Formula	Symmetry	Case	Method	Remark	Result
Ga2Mg3Se6	R3, no. 146	-	a learned potential, quasi-harmonic to first order, on a structure that the potential relaxed and DFT didn't	-	mean linear thermal expansion at 300 K by a learned potential 7.7 10⁻⁶/K; mean linear thermal expansion from 300 to 1000 K by a learned potential 8.4 10⁻⁶/K; mean Grüneisen parameter at 300 K by a learned potential 0.59; thermal pressure coefficient at 300 K by a learned potential 0.87 MPa/K; thermal expansion along a at 300 K by a learned potential 9.6 10⁻⁶/K; thermal expansion along b at 300 K by a learned potential 9.6 10⁻⁶/K
MgMnNa2O4	P2/m, no. 10	-	r2SCAN+U	-	density 3.89 g/cm³; energy above competing phases 0 meV/atom
Ni4Ta3	I4/mmm, no. 139	-	DFT-r2SCAN	-	formation energy -0.27 eV per atom
Fe21O23	P1, no. 1	-	r2SCAN+U+rVV10	-	formation energy -1.48 eV per atom
Fe3SnC	Pm-3m	-	DFT-PBEsol	the magnetic order is undecided	net magnetic moment 0.00 μB per atom
GaInO4Zn	R3m, no. 160	-	the RPA on the bulk modulus (on r2SCAN's orbitals)	-	bulk modulus by the RPA 198.6 GPa
Ga6Mn5	C2/m, no. 12	-	PBEsol+DMFT at 600 K with a fixed double counting	-	magnetic ions' share of the states at the poorer edge of the gap by DMFT, taken as 0 if there is no gap or a wide band sets it 0.00 %; mean lasting moment of the Mn atoms by DMFT 2.88 μB
FeGa2Mn	P4/mmm, no. 123	-	DFT-r2SCAN	-	largest atomic moment 3.35 μB; magnetisation 0.16 T; size of the spin polarisation at Fermi level 2 %; lead of parallel spins over the best other order -93 meV per magnetic atom
Ge2MnNi3	P63/mmc, no. 194	-	PBEsol+DMFT at 600 K with a fixed double counting	-	magnetic ions' share of the states at the poorer edge of the gap by DMFT, taken as 0 if there is no gap or a wide band sets it 0.00 %
Th5PSe4	I4/mmm	-	DFT-r2SCAN	-	formation energy -1.74 eV per atom
BaCuRh2	R-3m, no. 166	-	DFT-r2SCAN	-	volume 18.8 Å³ per atom
Ge2Mg6Si	Immm, no. 71	-	DFT-r2SCAN	-	electronic permittivity by r2SCAN 12.82
NiRhP	P4/nmm	-	DFT-r2SCAN	-	shear modulus 89 GPa; Young's modulus 238 GPa
P2Ti	Pnma, no. 62	-	DFT-r2SCAN	-	formation energy -0.88 eV per atom
B2CoFe2	P4/mbm, no. 127	-	DFT-r2SCAN	-	net magnetic moment 1.25 μB per atom
Co3Ga2Ge2	Immm, no. 71	u: 10.0, j: 1.13, double counting: fixed, bands: pbesol, kelvin: 768	PBEsol+DMFT at 768 K with U = 10 eV, J = 1.13 eV and a fixed double counting	-	magnetic ions' share of the states at the poorer edge of the gap by DMFT, taken as 0 if there is no gap or a wide band sets it 0.00 %